Compound; Space group; Theory; Smallest vertical gap relative to the band gap Eg, both from DD-r2SCANH [eV]
Ba₂CaF₆; #189; DD-r²SCANH with spin-orbit coupling; 0.00
Cs₂TiF₆; #225; DD-r²SCANH with spin-orbit coupling; 0.03
CuPSe4; C2/c; DD-r²SCANH with spin-orbit coupling; 0.03
Li₂ZnSiS₄; #7; DD-r²SCANH with spin-orbit coupling; 0.00
ordered PbHf₀.₅Ti₀.₅O₃; #160; DD-r²SCANH with spin-orbit coupling; 0.00
Cu₃VO₄; #121; DD-r²SCANH with spin-orbit coupling; 0.16
CaBeF4; P21/c; DD-r²SCANH; 0.00
BaP₂N₄; #216; DD-r²SCANH with spin-orbit coupling; 0.02